Crystal & Space group & System & Method & Remark & Result & observed \\
\hline
ordered In0.5Al0.5Sb & #156 & +2.4% biaxial strain in the (0001) plane & PBE & - & strain energy 10.81 meV atom⁻¹; average of the two in-plane principal stresses (tension taken as positive) 2.082 GPa & - \\
MgSe (magnesium selenide) & #186 & +3.6% shear strain between [11-20] and [1-100] & PET-OMat-S (machine-learned potential) & - & strain energy 1.675 meV atom⁻¹; τ_shear 0.546 GPa & - \\
h-boron nitride & #194 & -1% uniaxial strain along [1-100] & vdW-DF-cx & - & m_e* 0.46 m₀ & - \\
ordered InP0.5Sb0.5 & #115 & - & PBEsol+D3(BJ)-ATM & doubtful & C44 30.49 GPa; ν (Hill average) 0.326; Vickers hardness (empirical model) 3.389 GPa; polycrystalline longitudinal sound velocity 3.981 km s⁻¹; polycrystalline shear wave velocity 2.022 km s⁻¹; Debye temperature from elastic constants 219.8 K & - \\
RbGeBrI2 & #8 & - & LDA (VWN) & - & theoretical lowest direct bandgap 0.784 eV & - \\
cubic titanium disulphide & #227 & - & GFN1-xTB (tight binding) & - & bulk modulus K 30 GPa & TiS2 (P-3m1): bulk modulus = 45.9 GPa \\
ordered Hf0.4Zr0.6N & #166 & +2.4% uniaxial strain along [1-100] & PBEsol & - & cell length a 3.251 Å; c-axis lattice parameter 39.06 Å; volumetric mass density 9.911 g cm⁻³; average nearest-neighbor distance ⟨d_NN⟩ 2.249 Å; minimum distance from N to its nearest neighbors 2.232 Å; maximum first-shell N–neighbour separation r_max 2.323 Å & - \\
ordered PdNiSi0.5Ge1.5 & #6 & - & PBEsol & - & minimum distance from Pd to its nearest neighbors 2.446 Å; maximum first-shell Pd–neighbour separation r_max 2.949 Å & - \\